Simulation summary

formula	symmetry	case	method	remark	result
MgMnSe$_2$	P$\bar{4}$m2	+1% biaxial strain in the (001) plane	DFT (LDA)	-	hole mass (harmonic mean over directions) 0.333 m_e; largest spin moment on one atom 4.141 μB; magnetocrystalline anisotropy (positive for an easy axis) 0.034 meV/atom; magnetocrystalline anisotropy per volume (positive for an easy axis) 0.212 MJ/m³; orbital moment of the most magnetic element 0.018 μB
SnCdSeTe	P6$_3$mc	-	rev-vdW-DF2	-	hole mass (harmonic mean over directions) 0.291 m_e
bismuth bromide (BiBr$_3$)	P2$_1$/c	-1% uniaxial strain along [010]	vdW-DF2	doubtful	hole mass (harmonic mean over directions) 1.540 m_e
Hg$_3$Mg$_5$S$_7$Se	P3m1	+2% biaxial strain in the (0001) plane, other dimensions held	DFT (LDA)	-	hole mass (harmonic mean over directions) 0.356 m_e
CaP$_2$O$_4$	I4/mmm	-	TASK	-	hole mass (harmonic mean over directions) 0.729 m_e
KNaThCl$_6$	Cm	-	DFT-PBEsol	-	hole mass (harmonic mean over directions) 4.036 m_e
Mg$_3$MoN$_4$	Pmn2$_1$	-0.75% biaxial strain in the (010) plane	hybrid DFT (HSE06)	doubtful	hole mass (harmonic mean over directions) 1.559 m_e
CsCuZnSe$_2$	Cmme	-	r²SCAN+D4	doubtful	hole mass (harmonic mean over directions) 1.337 m_e